Simulation summary

With DFT (r2SCAN), we obtain for Lu2Ti2O5Se2 (#139) a hole effective mass in the ab plane of 0.52 m_e and an effective hole mass along the crystallographic c axis of 10 m_e. With r²SCAN+U, we obtain for Na3Ni3AsO8 (#2) a hole effective mass along b of 0.84 m_e and a m_h* (30° from a) of 6.2 m_e. With r²SCAN+rVV10, we obtain for C15H12N6O3Zn (#2) a hole mass 5° off [1−10] of 1.6 m_e, a hole mass 14° off [110] of 14 m_e and a hole effective mass perpendicular to the ab plane of 40 m_e. With r²SCAN+rVV10, we obtain for C18H32CdN6O6S2 (P-1) a hole effective mass along b of 4.1 m_e. With r²SCAN+rVV10, we obtain for Rb2MgCdAs2 (#115) a hole effective mass in the ab plane of 0.41 m_e and an effective hole mass along the crystallographic c axis of 5.4 m_e. Calculations on La2InAlO6 (#14) with DFT (r2SCAN) yield a hole effective mass along b of 2.2 m_e, a hole mass 26° off the bc-plane normal of 2.6 m_e and a hole mass 7° off [10−1] of 3.4 m_e. With DFT (r2SCAN), we obtain for BaCO3 (C2/c) a hole mass 5° off [101] of 2.5 m_e, a hole effective mass along b of 3.1 m_e and a hole mass 17° off [10−1] of 14 m_e. Calculations on Ca2V2O7 (calcium pyrovanadate) (#12) with DFT (r2SCAN) yield a m_h* (33° from a) of 3.0 m_e, a hole effective mass along b of 6.5 m_e and a m* of holes at 33° from the normal to (001) of 6.9 m_e. Calculations on RbTiO(PO4) (Pna21) with DFT (r2SCAN) yield an effective hole mass along the crystallographic c axis of 5.5 m_e, a hole effective mass along the a axis of 11 m_e and a hole effective mass along b of 14 m_e. Calculations on Dy2S3 (dysprosium sesquisulfide) (#62) with DFT (r2SCAN) yield a hole effective mass along the a axis of 0.60 m_e, an effective hole mass along the crystallographic c axis of 1.0 m_e and a hole effective mass along b of 1.1 m_e. With r²SCAN+U+rVV10, we obtain for MnMo2F12 (#2) a m_h* (3° from a) of 20 m_e. Calculations on Na2GaBSe4 (#82) with DFT (r2SCAN) yield a hole effective mass in the ab plane of 0.81 m_e and an effective hole mass along the crystallographic c axis of 0.33 m_e.